With HSE06, we obtain for LiCu3O2 [R-3m] a theoretical smallest direct gap of 2.689 eV.